| formula | space group | system | theory | remark | result |
|---|---|---|---|---|---|
| zinc-blende indium monophosphide | No. 216 | native indium interstitial (Inᵢ), charge +1, atom: In with 4 P at 2.53 to 2.69 Å and 1 In at 3.09 Å, bonded to the defect's own In | HSE06 ΔSCF on r2SCAN geometries | such values missed their lab check, which had only other elements; one k-point can split like atoms by about 0.3 eV | core-level In 3d binding-energy shift (relative to the perfect crystal) 0.40 eV |
| amorphous oxide of Ga and Zn in the atomic ratio 1:1 | - | O atom (neighbours Ga at 1.83 Å (which has 4 O), Ga at 1.91 Å (3 O), Zn at 1.95 Å (4 O); 2.62 Å from the defect) at interstitial H (charge -1; as H on metal; nearest metals Ga at 1.6 Å, Zn at 2.4 Å, Ga at 3.0 Å, Ga at 3.2 Å and Zn at 3.3 Å) | r2SCAN | not checked against measurements; a learned potential made the glass; usually not the lowest form at this charge; without the cell's charged background, about 0.2 eV higher per unit of positive charge; with the core hole its sign may differ | initial-state O 1s binding-energy shift (relative to its element's mean in the defect-free film) -0.03 eV; initial-state O 1s binding-energy shift (relative to the same atom without the defect) -0.48 eV |
| aqueous [Mn(C₂H₆O₇P₂)(H₂O)₄] complex | - | octahedral, sextet, ligand bound by 2 phosphoryl O, protonated at alcohol O and phosphoryl O ×2; ligand, in any protonation state: 1-hydroxyethane-1,1-diphosphonate | ωB97M-V/SMD//B3LYP-D4 with no outer waters | - | intrinsic atomic orbital charge on Mn 1.45 e; intrinsic atomic orbital charge on the 1-hydroxyethane-1,1-diphosphonate ligand -1.62 e; mean intrinsic atomic orbital charge per water ligand 0.04 e; intrinsic atomic orbital charge on the most positive H 0.434 e; spin population on Mn 4.80 |
| Si₀.₅Ge₀.₅(100) with 0.8 O atoms per nm² adsorbed onto its 2×1 phase of doubly Cl-occupied dimers (one Cl on each atom) | - | removal of one surface atom as GeO(g), surface area of 1.23 nm² per cell | r2SCAN+rVV10 | not checked against measurements; a rebuilt layer, which a real surface needn't reach; an upper bound; one random arrangement of the alloy | removal energy (at the easiest site found, with any ligands taken from the surface) 5.56 eV |